PET-OMAD-S (machine-learned potential) gives Ga3PAsSb [Imm2] a shear modulus (Hill average) of 35.13 GPa, a Young's modulus (Hill average) of 88.88 GPa, a Poisson's ratio (Hill average) of 0.265, a Vickers hardness (empirical estimate) of 5.305 GPa, a longitudinal speed of sound in a polycrystal of 4.628 km/s and a transverse speed of sound in a polycrystal of 2.617 km/s. MACE-MPA-0 (machine-learned potential) gives molybdenum tungsten oxide (MoW2O9) [P-3m1, #164] a shear modulus (Hill average) of 109.9 GPa, a Young's modulus (Hill average) of 278.6 GPa and a highest zone-centre vibration of the computed cell of 998.4 cm⁻¹. SevenNet-l3i5 (machine-learned potential) gives Ge5SSeTe3 [Cm, #8] a shear modulus (Hill average) of 12.42 GPa, a Young's modulus (Hill average) of 32.34 GPa, a Poisson's ratio (Hill average) of 0.302, a longitudinal speed of sound in a polycrystal of 2.835 km/s, a transverse speed of sound in a polycrystal of 1.511 km/s and an elastic Debye temperature of 169.3 K. PET-OMat-S (machine-learned potential) predicts that TiNbSiGe [Pmmn, #59] has a shear modulus (Hill average) of 55.74 GPa and a Young's modulus (Hill average) of 147.6 GPa. PET-MAD-S 1.6 (machine-learned potential) predicts that Al8As3PSb4 [I-4m2] has a shear modulus (Hill average) of 33.60 GPa, a Young's modulus (Hill average) of 84.75 GPa, a highest zone-centre vibration of the computed cell of 368.9 cm⁻¹, an energy of mixing from Al2AsSb and Al2PSb in the P-4m2 structure of 1.106 meV/atom, a Poisson's ratio (Hill average) of 0.261 and a Vickers hardness (empirical estimate) of 5.074 GPa. MACE-MPA-0 (machine-learned potential) gives NaLiTaNbO6 [R3] a shear modulus (Hill average) of 56.48 GPa, a Young's modulus (Hill average) of 142.2 GPa, an elastic constant C11 of 182.2 GPa, an elastic constant C12 of 49.21 GPa, an elastic constant C13 of 56.71 GPa and an elastic constant C33 of 195.1 GPa. MACE-MPA-0 (machine-learned potential) predicts that TiCo2Al2 [I4mm] has a shear modulus (Hill average) of 67.42 GPa, a Young's modulus (Hill average) of 175.8 GPa, an elastic constant C11 of 233.7 GPa, an elastic constant C12 of 107.0 GPa, an elastic constant C13 of 121.4 GPa and an elastic constant C33 of 181.3 GPa. PET-MAD-S 1.6 (machine-learned potential) predicts that ZrTiSiGe [P2_1/m, #11] has a shear modulus (Hill average) of 75.40 GPa and a Young's modulus (Hill average) of 188.5 GPa. SevenNet-0+D3(BJ) (machine-learned potential) predicts that SrCa2Ga3Ge3H3 [R3, #146] has a shear modulus (Hill average) of 17.07 GPa, a Young's modulus (Hill average) of 46.12 GPa, a highest zone-centre vibration of the computed cell of 804.9 cm⁻¹, an energy of mixing from CaGaGeH and SrGaGeH in the P3m1 structure of 1.139 meV/atom, a Poisson's ratio (Hill average) of 0.351 and a longitudinal speed of sound in a polycrystal of 3.967 km/s. GFN1-xTB (tight binding) gives InGaAl4P6 [P3m1] a shear modulus (Hill average) of 33.54 GPa, a Young's modulus (Hill average) of 86.81 GPa, an elastic constant C11 of 119.9 GPa, an elastic constant C12 of 47.98 GPa, an elastic constant C13 of 41.35 GPa and an elastic constant C33 of 131.5 GPa. RPBE gives NaI [F-43m] a shear modulus (Hill average) of 2.25 GPa, a Young's modulus (Hill average) of 6.31 GPa, an elastic constant C11 of 12.11 GPa, an elastic constant C12 of 10.19 GPa and an elastic constant C44 of 3.92 GPa. When NaI (Fm-3m) is measured, the Young's modulus is 22 GPa. When NaI (NaCl structure, Fm-3m) is measured, the shear modulus is 8.59 GPa (polycrystal, 298 K, Voigt-Reuss-Hill average of single-crystal constants, from single-crystal elastic constants). PET-OMAD-S (machine-learned potential) predicts that ordered Mg0.2Hg0.8S [R3m, #160] has a shear modulus (Hill average) of 14.63 GPa, a Young's modulus (Hill average) of 40.48 GPa, an elastic constant C11 of 83.53 GPa, an elastic constant C12 of 48.58 GPa, an elastic constant C13 of 42.46 GPa and an elastic constant C33 of 87.51 GPa.